Simulation summary

Compound & Symmetry & Case & Theory & Remark & Result \\
\hline
La2Pd5Pt3Al6 & Pm & - & WC & - & density of states within about 0.4 eV of the Fermi level 0.471 states/eV per atom \\
monoclinic MgNiO$_{7}$P$_{2}$ & C2 & - & DD-RSH-CAM & - & theoretical widest gap near the Fermi level 9.005 eV; theoretical gap between filled and empty levels 9.005 eV; largest spin moment on one atom 1.861 μB \\
orthorhombic CoFeNi$_{4}$(110) surface & Pmm2 & 4.0 Å film & SOGGA & - & density of states within about 0.2 eV of the Fermi level 1.299 states/eV per atom; largest spin moment on one atom 2.914 μB \\
dicalcium manganate & - & (010)-oriented film, about 14 Å thick (on the ordered crystal's own axes), with Mg for the outermost Ca & HSE06 hybrid DFT & - & largest spin moment on one atom 3.110 μB \\
hexagonal In$_{3}$Ti$_{4}$ & P6$_{3}$/m & - & DFT-LDA & - & density of states within about 0.4 eV of the Fermi level 1.092 states/eV per atom \\
trigonal Ba$_{2}$Rh & P$\bar{3}$m1 & V$_{Rh}^{0}$ (site 2 of 2), 36-atom cell, Ba-rich & GGA-PBEsol & - & defect formation energy -0.66 eV \\
orthorhombic Ge$_{4}$Ni$_{3}$PtSr$_{2}$ & C222 & Cu$_{Ni}$ (4-fold site), 1 in 9 & GGA-PBEsol & - & substitution energy 0.32 eV \\
SrPd2Au4 & I4/mmm & (100) surface, 7.0 Å film & r2SCAN meta-GGA & doubtful & density of states within about 0.2 eV of the Fermi level 0.313 states/eV per atom \\
monoclinic Cu$_{6}$PdPt$_{5}$(001) surface & P2/m & 19.5 Å film & HSE12s & - & work function 5.23 eV \\
Cu7In & Fm-3m & Fe substituting for Cu (next to 10 Cu and 2 In), 1 in 28 & GGA-PBEsol & - & substitution energy 0.68 eV \\
tetragonal TiZn$_{5}$Zr$_{4}$(101) surface & P4/mmm & 12.7 Å film & GGA-PBEsol & - & surface energy 2.08 J/m² \\
orthorhombic NbPTi$_{2}$ & Cmcm & - & MACE-MPA-0 (machine-learned potential) & - & energy of formation -0.83 eV per atom \\
Pt6Ni5P & Immm & (001) surface, 11.5 Å film & HSE06 hybrid DFT & doubtful: the run may have ended in a false, metastable or unconverged electronic or spin state & net moment 0.60 μB per atom \\
orthorhombic Ge$_{2}$HfO$_{8}$Sn & Imm2 & - & HISS & - & theoretical smallest direct gap 4.637 eV \\
GeSSe & - & As$_{Se}$ in a sheet, 12.5% As & r2SCAN meta-GGA & - & height between the outermost atoms 3.174 Å; mean distance from the doped site to its 2 nearest neighbours 2.501 Å; change in area per atom 1.172 % \\
orthorhombic FeGa$_{4}$IrY$_{2}$ & Amm2 & - & GGA-PBEsol & not the ground state & bulk modulus 107 GPa \\
orthorhombic CsHg$_{2}$InSe$_{4}$(010) surface & I222 & 12.6 Å film & HSE06 hybrid DFT & - & ionization potential 6.31 eV \\
orthorhombic As$_{2}$CoCr & Pmn2$_{1}$ & - & r2SCAN meta-GGA & - & volume 15.1 Å³ per atom \\
cubic BMg$_{2}$Pt$_{6}$ & Fm$\bar{3}$m & Cd$_{Mg}$, 1 in 8 & optB86b-vdW & doubtful: it includes the strain energy of another functional's geometry & substitution energy 1.48 eV \\
Co2HfSi2 & I4/mmm & La substituting for Hf, 1 in 5 & r2SCAN meta-GGA & - & substitution energy 0.99 eV \\
triclinic F$_{6}$Rb$_{3}$Rh & P$\bar{1}$ & V$_{Rb}^{0}$ (7-fold site), 30-atom cell & GGA-PBEsol & - & net spin moment of the cell 1 μB; largest spin moment on one atom 0.279 μB \\
HfZr2V2N5 & R-3m & - & PBEsol+DMFT & not the ground state & largest lasting moment of a d shell in the paramagnet 1.704 μB; largest instantaneous moment of a d shell 2.291 μB \\
tetragonal Al$_{2}$N$_{3}$Sc & I$\bar{4}$m2 & Sn$_{Al}$, 1 in 10 & mBJ & - & theoretical widest gap near the Fermi level 3.569 eV; theoretical gap between filled and empty levels 0.000 eV \\
cubic Al$_{12}$W & Im$\bar{3}$ & Zr$_{Al}$, 1 in 24 & r2SCAN+SOC & - & substitution energy -0.04 eV \\
tetragonal CuF$_{6}$PdTl$_{2}$ & I4/mmm & - & GGA-PBEsol & - & density of states within about 0.4 eV of the Fermi level 0.294 states/eV per atom \\
cubic CrMnV$_{2}$ & Fm$\bar{3}$m & - & HSE06 hybrid DFT & doubtful: it includes the strain energy of another functional's geometry & energy of formation 0.43 eV per atom \\
monoclinic O$_{4}$TaTi(001) surface & P2$_{1}$/c & 10.1 Å film & r2SCAN meta-GGA & - & mean distance to the nearest neighbour 1.922 Å; distance between the film's outermost nuclei 9.413 Å; shortest distance between two atoms 1.863 Å \\
tetragonal BNaO$_{4}$Ti(100) surface & I$\bar{4}$ & 7.4 Å film & r2SCAN+D3(BJ)-ATM & - & surface energy 2.02 J/m² \\
orthorhombic Co$_{3}$Ni$_{2}$Pt$_{3}$ & Immm & - & DFT-LDA & - & net moment 0.96 μB per atom \\
trigonal As$_{2}$GaIn$_{2}$Sb(10$\bar{1}$0) surface & P$\bar{3}$m1 & 6.8 Å film & r2SCAN meta-GGA & - & work function 4.17 eV \\
tetragonal BaMn$_{4}$P$_{4}$Y & P4/mmm & V$_{P}^{0}$ (4-fold site), 40-atom cell, from the pure elements & HSE06 hybrid DFT & doubtful: it includes the strain energy of another functional's geometry & defect formation energy 1.93 eV \\
tetragonal Rh$_{4}$Sc$_{5}$Zr(110) surface & P4/mmm & 4.5 Å film & HSE06 hybrid DFT & - & theoretical band gap 0.00 eV \\